{"compound": "the reaction SiICH3* → CH3* + SiI* on Si-terminated Mo5Si3(110)", "method": "r2SCAN+rVV10//rev-vdW-DF2", "remark": "the same calculation in rev-vdW-DF2 missed its lab check", "activation energy from the adsorbed reactant [eV]": 1.64}